First-principles data

DFT-HSE06 gives rhombohedral ordered In<sub>0.25</sub>Ga<sub>0.75</sub>Te in R3m a calculated smallest direct band-gap energy E<sub>g</sub>,dir of 1.08 eV and a calculated band gap including spin-orbit coupling of 0.88 eV.
an estimate of Ce³⁺'s light (r2SCAN+U ΔSCF and a learned potential's force constants) predicts that rhombohedral LaOF has an estimated ΔE<sub>Stokes</sub>(Ce³⁺) of 0.39 eV and a predicted full width at half maximum of each of the two Ce³⁺ emission sub-bands at 300 K of 266 meV.
r2SCANh gives triclinic La<sub>8</sub>PdTa<sub>6</sub>MoO<sub>32</sub> in P1 an atomic volume of 13.6 Å³ per atom.
DFT-r2SCAN gives a (10-12)-oriented surface of hexagonal Sr<sub>2</sub>Th<sub>3</sub>CSb<sub>3</sub> in P6<sub>3</sub>/mcm a vacuum work function of 2.88 eV.
DFT-r2SCAN predicts that hexagonal ScNi<sub>6</sub>Si<sub>4</sub> in P-6m2 has a heat of formation of -0.67 eV/atom.
r2SCAN+rVV10 predicts that orthorhombic Rb<sub>2</sub>NaInAs<sub>2</sub> in Ibam has a modulus of rigidity of 13 GPa and a Young's modulus (Y) of 34 GPa.
DFT-PBEsol gives hexagonal PdW<sub>2</sub>N<sub>3</sub> in P-6m2 a mass per unit volume of 13.11 g cm⁻³, a ΔE vs. competing phases of 61 meV atom⁻¹ and a D(E<sub>F</sub>) of 0.26 per eV per atom.
DFT-r2SCAN predicts that CsTi6Ru8Os8Al8As2 in P4/mmm has an atomic volume of 15.7 Å³ per atom.
DFT-r2SCAN gives tetragonal Mn<sub>2</sub>GaO<sub>6</sub> in P4<sub>2</sub>/mnm a calculated band gap of 0.00 eV.
r2SCAN+rVV10 gives monoclinic Cs<sub>3</sub>InS<sub>3</sub> in C2/m a total magnetic moment per atom of 0.00 μ_B/atom.
RPBE gives a (0 0 1)-oriented surface of tetragonal VFe<sub>7</sub>RuPd in P4mm (slab: large) a N adsorption energy (RPBE) of -0.16 eV, an O adsorption energy (RPBE) of 0.41 eV and a ΔE_N* − ΔE_O* (RPBE) of -0.56 eV.
DFT-PBEsol predicts that hexagonal Ta<sub>2</sub>VB<sub>6</sub> in P6/mmm has a bulk modulus B of 310 GPa.
DFT-r2SCAN predicts that Zr7RhInAl in P4mm has a heat of formation of -0.34 eV/atom.
DFT-r2SCAN gives triclinic Sr<sub>7</sub>Pt<sub>7</sub>ScGaF<sub>48</sub> in P1 a mass per unit volume of 5.17 g cm⁻³, a ΔE vs. competing phases of 60 meV atom⁻¹ and an atomisation energy per atom of 4.28 eV/atom.
DFT-r2SCAN predicts that the (10-10) surface of Mn2Ni3Si in P63/mmc has an E<sub>surf</sub> of 2.18 J m-2.
r2SCAN+U, with faces that a learned potential relaxed and DFT didn't gives Gd3Cu2Al3O12 in Ia-3d an energy of formation of a 5 nm nanocrystal based on surface slabs optimised with an ML potential instead of DFT of -2.696 eV/atom.